intermetallic Pd6PtGa2 [Fmmm] was studied in r2SCAN, where its resistivity times mean free path along worst axis equals 11.7 ×10⁻¹⁶ Ω m².

palladium silver selenide (Pd4AgSe) [P21/m] was studied in r2SCAN, where its resistivity times mean free path along worst axis equals 26.3 ×10⁻¹⁶ Ω m².

ruthenium niobium oxide (RuNbO4) [I41md] was studied in r2SCAN, where its resistivity times mean free path along worst axis equals 298 ×10⁻¹⁶ Ω m² and its spin polarisation of current equals -100 %.

Within r²SCAN+rVV10, platinum iridium telluride (Pt2IrTe6) [P-31m] is found to have a resistivity times mean free path along worst axis of 46.4 ×10⁻¹⁶ Ω m².

intermetallic YCu4In8 [I4/mmm] was studied in r2SCAN, where its resistivity times mean free path along worst axis equals 16.2 ×10⁻¹⁶ Ω m².

VNi15Cu4 [P4/mmm] was studied in r2SCAN, where its resistivity times mean free path along worst axis equals 21.9 ×10⁻¹⁶ Ω m² and its spin polarisation of current equals 28 %.

intermetallic Y3Mg3AgGa2 [P-62m] was studied in r2SCAN, where its resistivity times mean free path along worst axis equals 70.0 ×10⁻¹⁶ Ω m².

Au8Zn3Ga2 [Cmmm] was studied in r2SCAN, where its resistivity times mean free path along worst axis equals 12.4 ×10⁻¹⁶ Ω m².

intermetallic Y2Pd4Zn5 [Fmmm] was studied in r2SCAN, where its resistivity times mean free path along worst axis equals 24.2 ×10⁻¹⁶ Ω m².

TiMoZn6 [P4/mmm] was studied in r2SCAN, where its resistivity times mean free path along worst axis equals 28.0 ×10⁻¹⁶ Ω m².

intermetallic Sc3CoZn [Fmmm] was studied in r2SCAN, where its resistivity times mean free path along worst axis equals 43.7 ×10⁻¹⁶ Ω m².

intermetallic LiPd3Al [Cmcm] was studied in r2SCAN, where its resistivity times mean free path along worst axis equals 13.0 ×10⁻¹⁶ Ω m².

Within r2SCAN, Ge1 Si2 V5 [I4/mcm] is found to have a resistivity times mean free path along worst axis of 17.7 ×10⁻¹⁶ Ω m².

terbium rhodium germanide (TbRhGe) [Pnma] was studied in r2SCAN, where its resistivity times mean free path along worst axis equals 26.8 ×10⁻¹⁶ Ω m².

Sc8C3O3N [R-3m] was studied in r2SCAN, where its resistivity times mean free path along worst axis equals 32.4 ×10⁻¹⁶ Ω m².

Within r²SCAN+rVV10, calcium bismuth phosphide (Ca6Bi2P) [P21/c] is found to have a resistivity times mean free path along worst axis of 694 ×10⁻¹⁶ Ω m² and a spin polarisation of current of 5 %.